Calculated properties

* β-Si3N4(0001) with NH2 and NH coverages of 6.0 and 6.0 nm⁻², band of the rock of NH2 bonded to Si (the higher in wavenumber of 2 such; one mode per cell) at the reacting site after the step N-H* + HfCp(NMe2)3 → N-Hf(C5H5)(NMe2)2* + HNMe2, 1.5 nm² per periodic cell: rev-vdW-DF2 (remark: such values missed their lab check in r2SCAN+rVV10; the product may have lower forms) harmonic normal-mode frequency 932 cm⁻¹
* clean Si(001)-2×1, band of the wag of PH2 bonded to Si (one mode per cell) at the reacting site after the step PH3(g) → PH2* + H* (at the two atoms of one dimer (bare Si and bare Ge)), 2.4 nm² cell: DFT-PBEsol (remark: the product may have lower forms) harmonic normal-mode frequency 612 cm⁻¹
* SiO2 (amorphous, surface OH: 4.1 nm⁻²), band of the O-H stretch of weakly hydrogen-bonded OH bonded to Si (one mode per cell) at the reacting site after the step O-H* + Si(nPr)Cl3 → O-Si(nPr)Cl2* + HCl, 1.5 nm² per periodic cell: r2SCAN+rVV10 (remark: such values missed their lab check in r2SCAN+rVV10; one small patch, and a learned potential made the glass; the product may have lower forms) harmonic normal-mode frequency 3671 cm⁻¹, ω_harm (D in place of H) 2675 cm⁻¹